DFT results

orthorhombic AcNiZn₂ (Cmcm)
functional: r2SCAN
plasma energy: 4.10 eV
square root of the mean-square Fermi velocity: 5.28 ×10⁵ m/s
resistivity–mean free path product (ρλ): 16.4 ×10⁻¹⁶ Ω m²
ωp,min: 3.01 eV
max. plasma freq.: 5.03 eV
resistivity scaling figure of merit ρλ for the best axis: 11.6 ×10⁻¹⁶ Ω m²

orthorhombic MgNiRh (Imma)
functional: r2SCAN
electric field gradient Vzz at Mg: 0.56 ×10²¹ V/m²
ηQ(Mg): 0.99
Mg quadrupolar coupling constant CQ (absolute value): 2.68 MHz
highest pure quadrupole resonance frequency of magnesium: 0.709 MHz
electric field gradient Vzz at Ni: -0.94 ×10²¹ V/m²
ηQ(Ni): 0.32

Ba4GdTc3O12 (C2/m)
functional: r2SCAN
number of electrons in occupied 5p states per Ba atom: 5.9
occupied Ba 5p band center relative to the Fermi level: -12.41 eV
number of electrons in occupied 5d states per Gd atom: 1.3
occupied Gd 5d band center relative to the Fermi level: -4.02 eV
number of electrons in occupied 4f states per Gd atom: 7.1
occupied Gd 4f band center relative to the Fermi level: -3.22 eV

monoclinic ReO₃F (P2/c)
functional: r2SCAN+rVV10
electron effective mass at 3° from the a axis: 2.4 m₀
electron m* at 3° relative to the a–b plane normal: 5.8 m₀
electron effective mass along the b axis: 7.9 m₀

Rh2PtIn (P4/mmm)
functional: r2SCAN
remark: metallic, and in good metals electrons carry most of the heat
electron thermal conductivity ke at 300 K (WF law): 70 W/(m·K)
B/G: 2.69
vl: 4.83 km s⁻¹
transverse speed of sound: 2.41 km s⁻¹
average speed of sound: 2.70 km s⁻¹
θD: 323 K
minimum phonon thermal conductivity: 0.87 W/(m·K)

MnFe2Ge2 (Pmma)
functional: r2SCAN
formation energy per atom: 0.0 eV per atom

monoclinic NaFeP₂O₇ (P2₁/c)
functional: r2SCAN+U
hole eff. mass (c direction): 2.1 m₀
effective mass of holes in the b direction: 9.9 m₀
hole effective mass perpendicular to the bc plane: 38 m₀

trigonal AgZn₇Al₄ (P-3m1)
functional: r2SCAN
CIELAB lightness L*: 94
colour parameter a*: 0.00
b* value: 4
chroma C*: 4

monoclinic TlFe₃(CO₃)₄ (C2)
functional: r2SCAN+U
hull distance: 53 meV atom⁻¹
ρ_calc: 4.57 g/cm3
SOC-corrected formation energy: -1.499 eV per atom

VIr2Zn (P4/mmm)
functional: r2SCAN
magnetic moment per atom: 0.2 Bohr magnetons per atom

pyrite-type MgSe₂
functional: r2SCAN
V/N: 23 Å3/atom

orthorhombic Ba₂InAlO₅ (Imma)
functional: r2SCAN
energy spacing of the two uppermost valence bands: 0.60 eV